amorphous InGaZnO4 (cooled at 3 K/ps), O atom (neighbours Ga at 1.87 Å (which has 4 O), Zn at 1.97 Å (4 O), In at 2.07 Å (4 O); 3.95 Å from the defect) at an O vacancy holding two H (charge +1; as H2; the missing O was bonded to 1 In, 1 Ga and 1 Zn; nearest metals In at 2.1 Å, Zn at 2.4 Å, Zn at 2.9 Å, Ga at 3.0 Å and Ga at 3.2 Å); LAK on r2SCAN geometries (remark: not checked against measurements; a learned potential made the glass; it may ionize in a larger cell; this form is never the stable one in HSE06); isotropic ¹⁷O hyperfine coupling -57.2 MHz; principal ¹⁷O hyperfine value (smallest in size) -46.0 MHz; principal ¹⁷O hyperfine value (middle in size) -46.4 MHz; principal ¹⁷O hyperfine value (largest in size) -79.2 MHz